compound	space group	theory	net magnetization [μ_B/atom]
Zn2SbI	P-4m2	r2SCAN+rVV10	0.00
Zr4RhPd	I422, No. 97	r2SCAN	0.00
ThGeS	I4/mmm, No. 139	r2SCAN	0.00
Y2OsBr2	R-3m, No. 166	rev-vdW-DF2	0.00
NbMoN	P4/nmm, No. 129	r2SCAN	0.00
LaCdO2I	Cmc21, No. 36	vdW-DF3-opt2	0.00
LiSn2Se3	Cmcm, No. 63	r2SCAN+rVV10	0.00
NaIn2	Imma, No. 74	r2SCAN	0.00
Mg2TiO4	P4122	r2SCAN+rVV10	0.00
AgBr	Cmcm, No. 63	r2SCAN+rVV10	0.00
K3AgCl4	R3m, No. 160	r2SCAN	0.00
HgPtS2	C2/m, No. 12	HSE06	0.00
LaAcO2F2	P-4m2	r2SCAN	0.00
CsBF4	P4/n	r2SCAN	0.00
RbSrHfF7	Cmcm, No. 63	r2SCAN	0.00
trigonal K3Na(SeO4)2	-	r2SCAN+rVV10	0.00